## the gas-phase ion-pair formation e⁻ + MeNHNH2 → CH3NHNH⁺ + H⁻ + e⁻, parent molecule: methylhydrazine
B2GP-PLYP-D3(BJ)//ωB97X-D3(BJ) results
remark: not checked against measurements
thermochemical threshold at 0 K: 9.80 eV

## amorphous InZnO_x (In/Zn = 2/1), Zn atom (bonded to 4 O at 1.93 to 2.13 Å), pristine, quenched model 2
DFT-r2SCAN results
remark: such values missed their lab check; a learned potential made the glass
⁶⁷Zn C_Q: -28.5 MHz
quadrupole asymmetry parameter η: 0.31

## zinc-blende GeSi, platinum atom occupying a silicon lattice site, ordered cell, neutral defect
DFT-r2SCAN results
remark: rough, as its electronic state depends on the k-points; rough, as an atom is too loosely held to be harmonic
Pt–Ge stretching force constant for the nearest Ge atom: 9.5 eV/Å²
radial force constant k_r between Pt and each of the 2nd to 4th closest neighbouring Ge atoms: 7.9 eV/Å²

## Te grain boundary diffusion along the Σ9 (221)[1-10] symmetric tilt boundary in fcc Ag
DFT-PBEsol results
remark: the same calculation in r2SCAN missed its lab check; may depend on the cell's width
migration energy of the Te interstitial or interstitialcy along [1-10]: 0.48 eV
migration energy of the Te interstitial or interstitialcy along [11-4]: 0.68 eV

## surface reaction Al(CH3)2(ads) + RhF6(ads) → Al(CH3)2F(ads) + RhF5(ads) on Al/Rh-terminated RhAl(110)
RPBE//rev-vdW-DF2 results
remark: this method puts whole depositions too far uphill
Δ_rE for separately adsorbed species: -3.98 eV

## gas-phase dissociative electron attachment e⁻ + HfCpCl2 → HfCl2⁻ + Cp
r2SCAN-D4//ωB97X-D3(BJ) results
remark: not checked against measurements
thermochemical threshold at 0 K: 3.45 eV

## AlN(10-10), with one F on each top Al and one H on each top N, after adsorbing 2.2 HF per nm², surface area of 0.93 nm² per cell
r2SCAN+rVV10 results
remark: a rebuilt layer, which a real surface needn't reach; from a provisional projection
⟨ICOHP⟩ of intact N–Al back bonds, before modification, surface N sites taking up 1 added H: -5.67 eV
post-modification mean ICOHP of surviving back bonds to Al at surface N bonded to 1 added H: -5.54 eV

## interstitial hydrogen just below the Ni/Si-terminated (111) surface of NiSi, axes b < a < c, 1.3 H atoms/nm², most stable site up to 2.15 Å deep
rev-vdW-DF2 results
signed vertical distance of H above the clean slab's top atoms: -1.20 Å
distance between H and the closest Ni atom: 1.56 Å
distance between H and the closest Si atom: 1.81 Å
Bader net atomic charge Q(H): -0.32 e